Relaxed structures from a DFT study of Pt on Ge's site in Ge4Se3S (P-1)

They can include metastable forms and reference structures, such as a clean host or a free molecule. Learned potentials proposed many of the starting structures, and made any amorphous part.

A periodic cell (Ge71PtS18Se54, charge -1, atomic moments summing to 0.7 μB), relaxed in r2SCAN+rVV10:
144
Lattice="7.2487 8.5952 -10.8559 7.1351 8.7137 10.8612 10.3895 -8.62 10.8881" pbc="T T T"
S 5.52 6.316 -7.017
Se 7.922 9.266 -6.973
Ge 7.89 6.657 -6.641
Ge 13.429 4.645 -4.07
Ge 10.018 7.616 -4.114
Ge 12.337 10.435 -4.1
Ge 7.506 4.685 -4.037
Se 9.156 10.828 -4.009
S 6.627 7.672 -3.908
Se 4.174 4.974 -3.838
Se 10.05 5.066 -3.832
S 12.406 8.004 -3.78
Se 9.471 7.979 -1.663
Se 4.686 2.168 -1.602
Se 10.576 2.191 -1.614
Se 12.977 5.098 -1.591
Ge 6.929 7.622 -1.564
Se 11.856 10.882 -1.624
Se 7.118 5.037 -1.54
Ge 9.303 10.519 -1.492
Ge 8.045 1.842 -1.407
Ge 2.16 1.87 -1.39
Ge 13.902 1.854 -1.367
Ge 12.837 7.644 -1.417
Ge 11.752 13.418 -1.434
Ge 4.606 4.704 -1.319
Ge 10.465 4.726 -1.338
Ge 6.043 1.06 1.372
Ge 17.7 1.173 1.419
Ge 8.508 3.914 1.443
Ge 10.865 6.834 1.373
Ge 16.766 6.847 1.426
Ge 13.314 9.686 1.439
Ge 15.665 12.638 1.381
Ge 11.993 1.035 1.464
Se 9.452 0.675 1.622
Ge 14.43 3.888 1.562
Se 14.248 6.443 1.64
Se 8.354 6.461 1.634
Se 10.773 9.374 1.648
Se 16.648 9.426 1.591
Se 13.155 12.227 1.624
Se 3.533 0.717 1.691
Se 5.978 3.598 1.664
Se 11.879 3.579 1.678
Se 15.542 15.19 1.709
Se 15.318 0.726 2.021
Se 17.69 3.615 1.981
S 4.138 -2.199 3.811
S 9.985 -2.235 3.812
S 8.946 3.539 3.801
S 3.11 3.599 3.821
Se 5.391 6.525 3.845
S 7.843 9.343 3.792
S 13.769 9.323 3.799
Se 10.172 12.261 3.842
Se 6.491 0.718 3.854
Se 11.281 6.494 3.862
Se 17.099 6.677 3.902
Se 16.069 12.274 3.857
Se 12.278 0.726 3.962
S 14.706 3.683 3.964
Ge 6.521 -1.829 4.135
Ge 9.037 1.105 4.106
Ge 11.324 3.934 4.136
Ge 5.48 3.976 4.142
Ge 7.911 6.915 4.113
Ge 13.819 6.902 4.11
Ge 10.228 9.716 4.123
Ge 16.169 9.668 4.093
Ge 12.708 12.608 4.118
Ge 12.359 -1.794 4.201
Ge 3.218 1.193 4.209
Ge 19.585 6.973 4.159
Ge 14.932 1.371 4.643
Ge 17.068 3.884 4.66
Pt 17.142 1.644 5.864
Ge 14.683 -1.127 6.66
Ge 10.864 1.814 6.705
Ge 19.436 4.737 6.652
Ge 13.359 4.879 6.706
Ge 12.04 -3.969 6.807
Ge 8.627 -1 6.756
Ge 7.571 4.799 6.761
Ge 9.898 7.607 6.776
Ge 21.661 7.615 6.796
Ge 15.744 7.716 6.755
Ge 12.383 10.549 6.764
Ge 18.251 10.577 6.767
Se 13.358 2.289 6.932
S 15.757 5.284 6.971
Se 18.29 8.031 7.036
Se 8.701 -3.55 7.064
S 11 -0.611 7.068
Se 7.615 2.254 7.052
S 9.955 5.181 7.086
S 21.781 5.19 7.077
Se 12.422 7.992 7.05
S 14.748 10.917 7.1
S 20.636 10.937 7.123
Se 16.496 2.18 8.3
Se 14.048 -0.659 9.121
Se 18.808 5.084 9.125
Se 8.123 -0.635 9.235
Se 10.539 2.267 9.213
Ge 16.304 4.57 9.193
Se 7.039 5.15 9.243
Se 12.925 5.109 9.221
Se 9.195 -6.407 9.321
Se 11.607 -3.49 9.294
Ge 14.163 1.871 9.268
Se 9.446 8.045 9.273
Se 15.347 7.995 9.266
Se 21.199 8.028 9.297
Ge 11.512 -0.931 9.424
Ge 10.398 4.799 9.448
Ge 8.034 1.904 9.542
Ge 18.684 7.611 9.522
Ge 6.934 7.688 9.531
Ge 9.098 -3.855 9.574
Ge 12.839 7.636 9.55
Ge 15.342 -1.789 12.234
Ge 14.296 4.003 12.216
Ge 20.176 4.028 12.237
Ge 11.933 1.129 12.27
Ge 17.838 1.064 12.309
Ge 10.813 6.903 12.322
Ge 16.72 6.85 12.306
Ge 12.912 -4.679 12.364
Se 17.66 3.613 12.447
Ge 22.597 6.953 12.401
Se 12.833 -2.129 12.528
Se 15.296 0.764 12.456
Se 11.781 3.666 12.467
Se 14.188 6.539 12.512
Se 20.069 6.563 12.576
S 12.373 0.802 14.64
Se 14.699 3.667 14.721
Ge 14.752 1.119 14.947
Ge 17.221 4.059 14.948
Ge 11.335 4.082 14.966
Ge 16.852 1.966 17.684
Se 16.932 -0.584 17.919
S 19.228 2.325 17.992

A periodic cell (Ge71PtS18Se54, charge +2), relaxed in r2SCAN+rVV10:
144
Lattice="7.2487 8.5952 -10.8559 7.1351 8.7137 10.8612 10.3895 -8.62 10.8881" pbc="T T T"
S 5.511 6.292 -7.03
Se 7.935 9.196 -7.005
Ge 7.886 6.589 -6.637
Ge 7.567 4.608 -4.14
Ge 13.429 4.607 -4.093
Ge 10.053 7.566 -4.133
Se 9.052 10.792 -4.071
Se 10.085 5.019 -3.842
S 12.428 7.966 -3.782
Se 7.072 5.19 -1.688
Se 9.463 7.965 -1.684
Se 11.785 10.866 -1.664
Se 10.588 2.147 -1.597
Se 4.692 2.209 -1.623
Se 12.993 5.063 -1.593
Ge 6.928 7.76 -1.628
Ge 9.256 10.487 -1.495
Ge 11.713 13.409 -1.451
Ge 8.055 1.84 -1.392
Ge 13.908 1.839 -1.4
Ge 2.167 1.859 -1.428
Ge 4.584 4.76 -1.392
Ge 12.855 7.607 -1.405
Ge 10.477 4.684 -1.333
Ge 10.828 6.837 1.344
Ge 12.011 1.036 1.417
Ge 17.724 1.037 1.41
Ge 6.034 1.055 1.356
Ge 8.465 3.921 1.41
Ge 14.309 3.924 1.399
Ge 16.751 6.694 1.443
Ge 13.264 9.678 1.411
Ge 15.631 12.586 1.351
Se 5.937 3.598 1.628
Se 8.316 6.462 1.602
Se 10.735 9.37 1.61
Se 13.115 12.219 1.618
Se 3.529 0.656 1.676
Se 9.502 0.654 1.686
Se 11.815 3.569 1.665
Se 14.223 6.446 1.667
Se 16.671 9.226 1.71
Se 15.563 15.114 1.707
Se 15.328 0.655 2.013
Se 17.711 3.486 1.962
S 4.151 -2.252 3.819
S 10.035 -2.244 3.833
Se 6.468 0.705 3.848
S 3.108 3.554 3.825
S 8.891 3.563 3.79
Se 5.376 6.509 3.829
S 7.828 9.331 3.78
S 13.695 9.334 3.794
Se 10.149 12.245 3.828
Se 16.055 12.211 3.847
S 14.674 3.62 3.864
Se 11.217 6.5 3.854
Se 12.404 0.7 3.967
Se 17.157 6.3 3.998
Ge 6.536 -1.861 4.14
Ge 5.494 3.966 4.128
Ge 7.903 6.912 4.099
Ge 10.213 9.694 4.107
Ge 12.682 12.578 4.117
Ge 12.413 -1.889 4.176
Ge 3.256 1.146 4.195
Ge 8.974 1.143 4.157
Ge 11.255 3.955 4.154
Ge 13.732 6.925 4.15
Ge 16.078 9.675 4.182
Ge 16.958 3.793 4.356
Ge 14.842 1.322 4.467
Pt 17.119 1.611 5.849
Ge 14.587 -1.064 6.611
Ge 5.101 1.786 6.736
Ge 10.835 1.793 6.74
Ge 19.369 4.764 6.68
Ge 13.322 4.882 6.735
Ge 12.031 -3.99 6.769
Ge 8.623 -1.031 6.762
S 16.988 -0.65 6.8
Ge 7.544 4.772 6.76
Ge 9.875 7.577 6.76
Ge 21.648 7.595 6.793
Ge 15.734 7.691 6.758
Ge 12.357 10.543 6.751
Ge 18.247 10.538 6.768
Se 13.345 2.282 6.899
Se 8.703 -3.585 7.032
Se 14.574 -3.577 6.985
Se 7.604 2.213 7.044
S 15.734 5.263 6.957
Se 12.409 7.99 7.033
Se 18.282 7.99 7.03
S 11.005 -0.629 7.062
S 9.933 5.144 7.075
S 21.716 5.154 7.061
S 14.744 10.911 7.094
S 20.636 10.9 7.096
Se 16.463 2.213 8.283
Se 14.049 -0.662 9.076
Se 18.784 5.064 9.147
Ge 14.126 1.874 9.226
Se 10.528 2.235 9.249
Ge 16.274 4.594 9.169
Se 7.006 5.116 9.248
Se 12.898 5.115 9.238
Se 9.199 -6.428 9.314
Se 11.623 -3.52 9.264
Se 8.138 -0.682 9.26
Se 9.45 8.023 9.252
Se 15.326 8.011 9.266
Se 21.197 8.007 9.289
Ge 11.502 -0.964 9.409
Ge 10.368 4.783 9.444
Ge 9.104 -3.879 9.528
Ge 8.026 1.852 9.549
Ge 18.675 7.607 9.516
Ge 6.935 7.656 9.515
Ge 12.807 7.65 9.54
Ge 15.361 -1.798 12.216
Ge 14.284 3.967 12.231
Ge 20.149 3.97 12.217
Ge 11.934 1.015 12.326
Ge 17.798 1.053 12.3
Ge 10.841 6.825 12.326
Ge 16.738 6.823 12.322
Ge 12.994 -4.745 12.38
Ge 22.598 6.845 12.388
Se 12.843 -2.202 12.521
Se 15.264 0.744 12.461
Se 11.762 3.568 12.506
Se 17.634 3.598 12.46
Se 14.204 6.515 12.517
Se 20.08 6.511 12.55
S 12.374 0.653 14.691
Se 14.682 3.634 14.733
Ge 12.469 -1.772 15.02
Ge 14.765 1.074 14.972
Ge 11.344 4.027 14.99
Ge 17.213 4.03 14.968
Ge 16.856 1.935 17.669
Se 16.923 -0.621 17.908
S 19.244 2.305 17.959

A periodic cell (Ge71PtS18Se54), relaxed in r2SCAN+rVV10:
144
Lattice="7.2487 8.5952 -10.8559 7.1351 8.7137 10.8612 10.3895 -8.62 10.8881" pbc="T T T"
S 5.502 6.375 -7
Se 7.887 9.338 -6.975
Ge 7.908 6.79 -6.669
Ge 10.389 9.75 -6.658
Ge 7.555 4.613 -4.129
Ge 13.423 4.61 -4.088
Ge 9.999 7.611 -4.128
Ge 12.277 10.444 -4.079
Se 9.064 10.8 -3.933
Se 4.189 4.893 -3.814
Se 10.074 5.041 -3.847
S 12.378 8.001 -3.797
Se 7.111 5.122 -1.661
Se 9.44 7.968 -1.668
Se 4.725 2.13 -1.583
Se 10.585 2.172 -1.593
Se 12.983 5.085 -1.606
Ge 6.9 7.695 -1.62
Se 11.953 10.839 -1.577
Ge 9.385 10.521 -1.493
Ge 2.196 1.812 -1.382
Ge 13.909 1.823 -1.399
Ge 8.062 1.858 -1.396
Ge 12.814 7.641 -1.436
Ge 11.794 13.379 -1.416
Ge 4.624 4.674 -1.323
Ge 10.471 4.714 -1.348
Ge 10.848 6.835 1.348
Ge 12.003 1.046 1.44
Ge 17.881 1.035 1.443
Ge 6.075 1.051 1.356
Ge 8.5 3.91 1.431
Ge 14.364 3.919 1.428
Ge 16.747 6.797 1.383
Ge 13.284 9.705 1.434
Ge 15.653 12.607 1.358
Se 5.978 3.586 1.64
Se 8.342 6.454 1.621
Se 16.648 9.333 1.648
Se 10.754 9.37 1.628
Se 9.511 0.649 1.713
Se 3.578 0.687 1.674
Se 11.848 3.577 1.671
Se 17.741 3.564 1.725
Se 14.227 6.451 1.665
Se 13.137 12.249 1.658
Se 15.567 15.13 1.677
Se 15.383 0.659 1.9
S 10.058 -2.275 3.841
S 4.16 -2.232 3.811
S 3.077 3.575 3.806
S 8.93 3.561 3.812
S 14.795 3.6 3.834
Se 5.384 6.502 3.833
S 7.847 9.326 3.78
S 13.724 9.338 3.805
Se 10.16 12.254 3.841
Se 6.484 0.709 3.863
Se 11.253 6.501 3.861
Se 17.153 6.478 3.891
Se 16.066 12.251 3.86
Se 12.418 0.698 3.996
Ge 6.54 -1.849 4.149
Ge 5.456 3.952 4.131
Ge 7.904 6.903 4.112
Ge 13.775 6.926 4.149
Ge 10.229 9.698 4.12
Ge 16.118 9.706 4.136
Ge 12.452 -1.933 4.196
Ge 8.978 1.147 4.188
Ge 17.229 3.943 4.23
Ge 11.309 3.954 4.157
Ge 19.687 6.884 4.173
Ge 12.694 12.656 4.159
Ge 14.823 1.294 4.265
Pt 15.559 1.277 6.608
Ge 8.621 -1.041 6.748
Ge 10.959 1.716 6.66
Ge 19.412 4.638 6.707
Ge 7.58 4.768 6.745
Ge 12.073 -4.062 6.784
Ge 14.482 -1.123 6.76
Ge 13.42 4.955 6.777
Ge 21.678 7.532 6.808
Ge 9.908 7.568 6.759
Ge 15.776 7.658 6.786
Ge 18.247 10.536 6.78
Ge 12.372 10.556 6.779
S 16.886 -0.695 6.866
Se 8.697 -3.587 7.039
Se 7.636 2.223 7.002
S 15.802 5.23 7.03
Se 6.562 7.978 7.033
Se 12.433 7.993 7.048
Se 18.308 7.99 7.039
S 11.018 -0.668 7.069
S 9.975 5.144 7.067
S 21.79 5.132 7.106
S 14.761 10.915 7.089
S 20.636 10.901 7.097
Se 13.488 2.414 7.213
Se 16.353 2.1 8.855
Se 8.099 -0.662 9.228
Se 10.593 2.231 9.182
Se 7.073 5.099 9.247
Se 18.778 5.06 9.187
Se 9.188 -6.461 9.291
Se 11.609 -3.556 9.262
Se 13.964 -0.728 9.274
Ge 16.256 4.664 9.322
Se 12.914 5.169 9.27
Se 9.486 7.99 9.26
Se 15.348 8.025 9.287
Se 21.22 7.993 9.298
Ge 10.391 4.768 9.433
Ge 9.102 -3.923 9.541
Ge 11.447 -1.012 9.457
Ge 8.071 1.877 9.485
Ge 6.975 7.626 9.54
Ge 18.698 7.589 9.526
Ge 12.821 7.693 9.564
Ge 13.991 1.783 9.769
Ge 15.361 -1.808 12.206
Ge 14.292 3.982 12.237
Ge 20.167 3.979 12.208
Ge 13.006 -4.697 12.325
Ge 17.837 1.041 12.288
Ge 11.923 1.067 12.321
Ge 16.77 6.818 12.339
Ge 10.843 6.864 12.311
Ge 22.619 6.834 12.403
Se 12.852 -2.156 12.524
Se 15.295 0.737 12.475
Se 11.778 3.615 12.499
Se 17.651 3.588 12.46
Se 14.233 6.516 12.524
Se 20.087 6.522 12.549
S 12.373 0.72 14.687
Se 14.695 3.634 14.735
Ge 14.754 1.086 14.985
Ge 17.236 4.007 14.973
Ge 11.347 4.058 14.992
Ge 16.874 1.898 17.666
S 19.256 2.248 17.989

A periodic cell (Ge71PtS18Se54, charge -2), relaxed in r2SCAN+rVV10:
144
Lattice="7.2487 8.5952 -10.8559 7.1351 8.7137 10.8612 10.3895 -8.62 10.8881" pbc="T T T"
S 5.505 6.346 -7.025
Se 7.91 9.271 -6.981
Ge 7.878 6.679 -6.653
Ge 13.428 4.633 -4.072
Ge 9.997 7.629 -4.09
Ge 12.279 10.462 -4.062
Ge 7.51 4.684 -4.045
S 6.641 7.679 -3.889
Se 9.268 10.812 -3.922
Se 4.185 4.95 -3.829
Se 10.049 5.071 -3.822
S 12.383 8.023 -3.777
Se 4.693 2.157 -1.593
Se 10.57 2.185 -1.606
Se 12.988 5.103 -1.592
Se 9.479 7.965 -1.625
Se 11.953 10.873 -1.554
Se 7.131 5.031 -1.545
Ge 6.935 7.622 -1.547
Ge 8.04 1.843 -1.397
Ge 2.168 1.873 -1.387
Ge 12.823 7.655 -1.414
Ge 9.39 10.518 -1.429
Ge 11.799 13.418 -1.394
Ge 13.92 1.848 -1.345
Ge 4.618 4.688 -1.311
Ge 10.475 4.721 -1.329
Ge 11.931 1.028 1.441
Ge 6.044 1.054 1.386
Ge 17.695 1.169 1.381
Ge 10.877 6.832 1.379
Ge 16.773 6.863 1.435
Ge 15.662 12.643 1.386
Ge 8.528 3.9 1.458
Ge 13.326 9.685 1.457
Se 9.366 0.684 1.581
Ge 14.464 3.861 1.618
Se 8.364 6.455 1.645
Se 10.786 9.369 1.647
Se 16.647 9.44 1.593
Se 3.508 0.729 1.668
Se 5.997 3.592 1.656
Se 11.896 3.577 1.663
Se 14.258 6.44 1.658
Se 13.155 12.228 1.654
Se 15.526 15.19 1.687
Se 15.291 0.728 1.93
Se 17.691 3.607 1.971
S 4.117 -2.185 3.813
S 9.949 -2.244 3.79
S 8.973 3.529 3.816
S 3.125 3.587 3.834
Se 5.399 6.515 3.85
S 7.861 9.344 3.798
S 13.78 9.318 3.817
Se 10.168 12.274 3.847
Se 6.463 0.717 3.866
Se 12.123 0.735 3.915
Se 11.287 6.49 3.873
Se 17.1 6.711 3.906
Se 16.064 12.284 3.867
S 14.727 3.648 4.003
Ge 6.501 -1.811 4.137
Ge 9.072 1.086 4.092
Ge 11.355 3.923 4.129
Ge 5.501 3.959 4.145
Ge 7.919 6.918 4.125
Ge 13.829 6.897 4.124
Ge 10.246 9.727 4.125
Ge 16.185 9.669 4.102
Ge 12.702 12.649 4.142
Ge 18.566 12.701 4.136
Ge 12.314 -1.752 4.176
Ge 3.22 1.176 4.185
Ge 19.581 6.984 4.171
Ge 14.958 1.279 4.721
Ge 17.073 3.848 4.703
Pt 17.145 1.648 5.85
Ge 14.689 -1.139 6.679
Ge 10.862 1.822 6.733
Ge 19.493 4.689 6.675
Ge 13.373 4.853 6.709
Ge 15.757 7.689 6.732
Ge 12.052 -3.981 6.789
Ge 8.619 -0.991 6.77
Ge 7.584 4.788 6.773
Ge 9.91 7.592 6.771
Ge 12.383 10.547 6.771
Ge 18.256 10.563 6.774
Se 7.629 2.255 7.04
Se 13.368 2.276 6.956
S 15.777 5.27 6.979
Se 18.302 8.017 7.035
Se 8.7 -3.545 7.065
S 10.999 -0.606 7.074
S 9.976 5.176 7.096
S 21.845 5.177 7.108
Se 12.427 7.992 7.052
S 14.745 10.92 7.108
S 20.641 10.928 7.132
Se 16.518 2.181 8.295
Se 14.055 -0.66 9.149
Se 18.82 5.078 9.145
Se 10.569 2.267 9.244
Ge 16.323 4.553 9.205
Se 12.94 5.117 9.233
Se 15.353 8.002 9.239
Se 9.205 -6.403 9.317
Se 11.627 -3.493 9.284
Se 8.104 -0.625 9.252
Ge 14.184 1.871 9.297
Se 7.073 5.158 9.272
Se 9.463 8.05 9.268
Se 21.217 8.02 9.292
Ge 11.523 -0.93 9.432
Ge 8.039 1.918 9.53
Ge 10.42 4.803 9.464
Ge 18.698 7.601 9.53
Ge 6.955 7.688 9.55
Ge 9.115 -3.855 9.578
Ge 12.848 7.639 9.555
Ge 15.35 -1.796 12.233
Ge 14.28 4.009 12.219
Ge 20.176 4.035 12.233
Ge 17.848 1.049 12.308
Ge 11.926 1.143 12.276
Ge 10.793 6.909 12.316
Ge 16.675 6.856 12.278
Ge 12.906 -4.684 12.372
Se 17.66 3.601 12.445
Ge 22.58 6.967 12.363
Se 12.84 -2.129 12.541
Se 15.31 0.752 12.459
Se 11.771 3.678 12.489
Se 14.154 6.535 12.497
Se 20.054 6.563 12.55
S 12.383 0.812 14.649
Se 14.694 3.658 14.726
Ge 17.213 4.066 14.944
Ge 14.762 1.114 14.953
Ge 14.437 -1.01 17.648
Ge 16.861 1.963 17.678
Se 16.951 -0.58 17.928
S 19.242 2.316 17.985

A periodic cell (Ge71PtS18Se54, charge +1, atomic moments summing to 0.8 μB), relaxed in r2SCAN+rVV10:
144
Lattice="7.2487 8.5952 -10.8559 7.1351 8.7137 10.8612 10.3895 -8.62 10.8881" pbc="T T T"
S 5.509 6.296 -7.026
Se 7.923 9.218 -6.962
Ge 7.882 6.603 -6.631
Ge 7.549 4.608 -4.109
Ge 13.428 4.606 -4.09
Ge 10.039 7.571 -4.121
S 6.591 7.843 -4.012
Se 9.08 10.792 -4.04
Se 10.075 5.021 -3.834
S 12.421 7.967 -3.781
Se 9.458 7.954 -1.671
Se 11.815 10.86 -1.654
Se 10.581 2.149 -1.597
Se 4.68 2.174 -1.613
Se 7.089 5.117 -1.641
Se 12.991 5.061 -1.597
Ge 6.921 7.688 -1.597
Ge 9.278 10.482 -1.486
Ge 2.157 1.846 -1.411
Ge 8.05 1.829 -1.391
Ge 13.904 1.833 -1.393
Ge 4.59 4.719 -1.359
Ge 12.845 7.609 -1.406
Ge 11.713 13.396 -1.443
Ge 10.476 4.685 -1.328
Ge 10.828 6.828 1.348
Ge 6.033 1.05 1.358
Ge 12.011 1.034 1.431
Ge 17.721 1.082 1.44
Ge 8.471 3.912 1.421
Ge 14.34 3.916 1.436
Ge 16.74 6.743 1.426
Ge 13.267 9.68 1.412
Ge 15.633 12.598 1.358
Se 5.944 3.589 1.631
Se 8.316 6.457 1.611
Se 10.738 9.362 1.614
Se 13.117 12.223 1.619
Se 3.528 0.666 1.691
Se 9.491 0.659 1.677
Se 11.83 3.569 1.664
Se 14.213 6.448 1.659
Se 16.656 9.286 1.667
Se 15.552 15.128 1.711
Se 15.327 0.676 2.006
Se 17.699 3.529 1.956
S 4.149 -2.244 3.822
S 10.028 -2.242 3.827
S 3.106 3.559 3.826
S 8.897 3.554 3.801
Se 5.374 6.506 3.836
S 7.827 9.326 3.786
S 13.703 9.328 3.792
Se 10.148 12.243 3.834
Se 6.471 0.704 3.854
S 14.679 3.646 3.876
Se 11.226 6.497 3.856
Se 16.05 12.222 3.853
Se 12.39 0.706 3.969
Se 17.128 6.428 3.958
Ge 6.537 -1.858 4.139
Ge 11.27 3.948 4.146
Ge 5.489 3.961 4.127
Ge 7.897 6.907 4.105
Ge 13.748 6.918 4.143
Ge 10.211 9.695 4.107
Ge 16.091 9.676 4.148
Ge 12.682 12.585 4.118
Ge 12.415 -1.877 4.177
Ge 8.984 1.132 4.15
Ge 3.242 1.157 4.212
Ge 19.669 6.861 4.165
Ge 16.992 3.857 4.43
Ge 14.867 1.344 4.504
Pt 17.132 1.576 5.904
Ge 14.609 -1.099 6.644
Ge 5.099 1.79 6.734
Ge 10.838 1.79 6.731
Ge 19.377 4.735 6.674
Ge 13.332 4.868 6.727
Ge 15.734 7.681 6.75
Ge 12.03 -3.999 6.782
Ge 8.619 -1.031 6.761
Ge 7.546 4.768 6.761
Ge 9.873 7.572 6.763
Ge 21.644 7.585 6.79
Ge 12.359 10.531 6.759
Ge 18.245 10.534 6.772
Se 13.35 2.274 6.908
Se 8.7 -3.584 7.039
Se 14.569 -3.615 7.014
Se 7.61 2.213 7.043
S 15.744 5.253 6.956
Se 12.405 7.98 7.036
Se 18.283 7.986 7.029
S 10.997 -0.634 7.064
S 9.933 5.145 7.079
S 21.721 5.149 7.064
S 14.742 10.897 7.098
S 20.634 10.9 7.1
Se 16.49 2.183 8.31
Se 14.037 -0.674 9.112
Se 18.784 5.067 9.142
Ge 14.143 1.858 9.234
Se 10.537 2.237 9.245
Ge 16.28 4.576 9.176
Se 7.002 5.116 9.248
Se 12.897 5.104 9.234
Se 9.191 -6.434 9.319
Se 11.613 -3.525 9.274
Se 8.127 -0.676 9.256
Se 9.444 8.014 9.258
Se 15.331 7.997 9.259
Se 21.201 8.001 9.289
Ge 11.494 -0.964 9.416
Ge 10.369 4.781 9.449
Ge 9.097 -3.884 9.54
Ge 12.814 7.637 9.542
Ge 18.677 7.605 9.519
Ge 6.929 7.652 9.525
Ge 8.035 1.858 9.55
Ge 15.348 -1.803 12.222
Ge 14.282 3.973 12.223
Ge 20.151 3.977 12.221
Ge 11.927 1.044 12.309
Ge 17.802 1.051 12.303
Ge 10.828 6.838 12.33
Ge 16.731 6.83 12.32
Ge 12.964 -4.736 12.375
Ge 22.6 6.871 12.39
Se 12.831 -2.188 12.526
Se 15.269 0.741 12.459
Se 11.761 3.594 12.5
Se 17.633 3.6 12.457
Se 14.197 6.516 12.512
Se 20.076 6.519 12.542
S 12.359 0.691 14.676
Se 14.68 3.635 14.727
Ge 14.752 1.077 14.964
Ge 11.336 4.038 14.989
Ge 17.212 4.037 14.966
Ge 16.853 1.931 17.677
Se 16.92 -0.624 17.915
S 19.239 2.297 17.971

A periodic cell (Ge31PtS8Se24), relaxed in r2SCAN+rVV10 with forces of up to 0.21 eV/Å left:
64
Lattice="-11.7588 0.0165 -0.0215 3.5389 -2.9523 -10.8487 -3.7098 -11.5476 0.0072" pbc="T T T"
Ge -5.944 -13.423 -9.514
Ge -1.101 -7.663 -9.52
Ge -6.987 -7.594 -9.525
Ge -11.809 -13.384 -9.358
Ge -9.333 -10.563 -9.444
Ge -3.449 -10.569 -9.427
Ge -4.54 -4.781 -9.407
Ge 1.362 -4.787 -9.443
Se -8.448 -13.802 -9.169
Se -2.515 -13.791 -9.174
Se -5.978 -10.896 -9.224
Se -9.484 -8.025 -9.234
Se -3.603 -8.027 -9.238
Se -7.056 -5.07 -9.15
Se -1.162 -5.128 -9.239
Se -0.105 -10.9 -9.135
S -8.87 -10.886 -7.076
S -4.069 -5.153 -7.055
S -9.998 -5.134 -7.087
S -3.043 -10.903 -7.048
Se -6.54 -7.973 -7.031
Se -0.696 -7.963 -7.008
Se -1.776 -2.211 -7.017
Ge -2.982 -13.322 -6.65
Ge -6.488 -10.506 -6.741
Ge -4.018 -7.569 -6.733
Ge -9.939 -7.545 -6.73
Ge -1.678 -4.759 -6.739
Se -7.631 -2.205 -6.691
Ge -8.759 -13.28 -6.63
Ge -0.667 -10.501 -6.632
Ge -7.633 -4.805 -6.619
Pt -8.367 -1.657 -4.296
Ge -4.377 -9.732 -4.146
Ge -10.206 -9.58 -4.138
Ge -7.932 -6.881 -4.121
Ge -2.102 -6.923 -4.12
Ge 0.291 -4.007 -4.142
Ge -5.436 -3.926 -4.135
Ge -3.078 -1.145 -4.142
Se -4.249 -12.286 -3.898
Se -9.97 -12.035 -3.93
S -9.129 -3.801 -3.926
S -7.836 -9.277 -3.794
S -1.989 -9.343 -3.841
Se -11.367 -6.504 -3.844
Se -5.429 -6.467 -3.826
S -3.055 -3.562 -3.769
Se -9.199 -0.83 -2.109
Se -6.044 -3.523 -1.695
Ge -13.252 -9.884 -1.577
Se -4.877 -9.351 -1.64
Se -10.794 -9.316 -1.646
Se -2.505 -6.477 -1.614
Se -8.397 -6.448 -1.629
Se -11.89 -3.564 -1.65
Se -3.465 -0.672 -1.645
Ge -8.589 -3.908 -1.533
Ge 0.072 -1.07 -1.48
Ge -7.383 -9.686 -1.427
Ge -2.654 -3.914 -1.392
Ge -6.012 -0.988 -1.415
Ge -10.907 -6.793 -1.332
Ge -5.002 -6.827 -1.328

A periodic cell (Ge31PtS8Se24, charge -2), relaxed in r2SCAN+rVV10 with forces of up to 0.13 eV/Å left:
64
Lattice="-11.7588 0.0165 -0.0215 3.5389 -2.9523 -10.8487 -3.7098 -11.5476 0.0072" pbc="T T T"
Ge -11.723 -13.402 -9.607
Ge -6.991 -7.538 -9.619
Ge -4.622 -4.74 -9.594
Ge -9.291 -10.46 -9.484
Ge -1.049 -7.648 -9.537
Ge 1.402 -4.744 -9.452
Se -2.432 -13.774 -9.421
Ge -5.774 -13.459 -9.443
Se -8.329 -13.756 -9.258
Ge -3.314 -10.621 -9.334
Se -3.535 -8.072 -9.261
Se -1.148 -5.112 -9.295
Se -5.845 -10.93 -9.224
Se -0.033 -10.849 -9.232
Se -9.466 -7.933 -9.205
Se -7.091 -5.06 -9.221
S -4.099 -5.113 -7.186
S -8.8 -10.862 -7.115
Se -6.506 -7.941 -7.104
Se -7.645 -2.06 -7.065
S -2.894 -10.92 -6.964
Se -0.648 -7.956 -7.021
S -10.09 -4.959 -7.041
Se -1.664 -2.234 -6.956
Ge -8.814 -13.278 -6.771
Ge -6.41 -10.469 -6.76
Ge -4.008 -7.503 -6.793
Ge -1.724 -4.775 -6.799
Ge -12.267 -10.499 -6.717
Ge -9.932 -7.399 -6.674
Ge 0.949 -1.87 -6.63
Ge -7.79 -4.503 -6.322
Ge -10.078 -9.781 -4.197
Ge -4.191 -9.722 -4.229
Ge -1.961 -6.957 -4.174
Ge -0.277 -3.969 -4.154
Pt -10.488 -2.102 -4.202
Ge -7.155 -12.559 -4.137
Ge -7.91 -6.891 -4.124
Ge -5.595 -3.843 -4.091
S -8.756 -3.621 -4.097
Se -10.005 -12.274 -3.925
Se -11.24 -6.457 -3.888
Se -5.418 -6.407 -3.877
S -7.724 -9.287 -3.812
S -1.849 -9.336 -3.795
S -3.258 -3.411 -3.776
Se -4.329 -12.178 -3.653
Se -9.363 -0.694 -1.866
Se -10.647 -9.372 -1.709
Se -4.771 -9.263 -1.739
Se -8.334 -6.414 -1.656
Se -2.49 -6.362 -1.683
Ge -8.588 -3.843 -1.734
Se -11.989 -3.581 -1.61
Se -6.063 -3.523 -1.621
Se -3.489 -0.611 -1.636
Ge -13.162 -9.78 -1.424
Ge -7.261 -9.63 -1.409
Ge -10.815 -6.85 -1.401
Ge -4.963 -6.767 -1.39
Ge -2.742 -3.836 -1.382
Ge -6.055 -0.951 -1.428
Ge 0.026 -1.06 -1.067
